Calculated properties

## tetragonal V₁₃Cu₃ [P4/mmm, #123]
PBEsol results
ΔEf: 0.08 eV/atom